r2SCAN+rVV10 gives a SnLa₃N₂(001) slab [Pmmn] (outermost layer Sn, subsurface 2 La) an outer atoms move out from slab middle (Sn) of -0.19 Å. DFT-r2SCAN gives the (001) surface of Hf2Ag [I4/mmm] (ending in half a plane of Ag over Hf) an outer atoms move out from slab middle (Ag) of -0.10 Å. DFT-r2SCAN gives an Ag₅LaBa₂S₆(10-1) slab [C2/m] (outermost layer Ag, subsurface AgS) an outer atoms move out from slab middle (Ag) of -0.31 Å. r2SCAN+rVV10 predicts that a LaSeCl(001) slab [Pnma] (outermost layer Se, subsurface La) has an outer atoms move out from slab middle (Se) of 0.01 Å. DFT-r2SCAN gives a W₂C(101) slab [Pnnm] (outermost layer W, subsurface C) an outer atoms move out from slab middle (W) of -0.32 Å. DFT-r2SCAN gives a Ti₂ZrC₂(01-12) slab [R-3m] (outermost layer Ti, subsurface C) an outer atoms move out from slab middle (Ti) of -0.39 Å. r2SCAN+rVV10 gives a BeMgTe₂(101) slab [I-42d] (outermost layer half a layer of Te, subsurface Be) an outer atoms move out from slab middle (Te) of 0.19 Å. DFT-r2SCAN gives an Ag₃Sb(001) slab [Pmmn] (outermost layer AgSb, subsurface 2 Ag) an outer atoms move out from slab middle (Ag) of -0.17 Å and an outer atoms move out from slab middle (Sb) of 0.07 Å. DFT-r2SCAN gives a BaGe₅(100) slab [Imma] (outermost layer BaGe₅, subsurface BaGe₅) an outer atoms move out from slab middle (Ba) of -0.28 Å. DFT-r2SCAN predicts that the (10-11) surface of SrCa2Ag2Al7 [R-3m] (ending in half a plane of Sr over Al) has an outer atoms move out from slab middle (Sr) of -0.12 Å. r2SCAN+U predicts that the (11-20) surface of LaMnSbO6 [P312] (ending in O over O and O) has an outer atoms move out from slab middle (O) of -0.06 Å. r2SCAN+rVV10 predicts that the (101) surface of Sr7Bi3O2 [I4/mmm] (ending in half a plane of Sr over SrO) has an outer atoms move out from slab middle (Sr) of 0.39 Å. DFT-r2SCAN predicts that the (0001) surface of Co2AuGe4 [R-3m] (ending in Ge over Co) has an outer atoms move out from slab middle (Ge) of -0.13 Å. r2SCAN+rVV10 predicts that a SrLiSb(001) slab [Pnma] (outermost layer Sr, subsurface Sb) has an outer atoms move out from slab middle (Sr) of -0.18 Å. DFT-r2SCAN gives a ZrCu₂F₈(013) slab [I222] (outermost layer F, subsurface F and F) an outer atoms move out from slab middle (F) of -0.42 Å. r2SCAN+U gives a Fe₂Se₃O₉(10-11) slab [P6₃/m] (outermost layer O, subsurface Se) an outer atoms move out from slab middle (O) of 0.04 Å.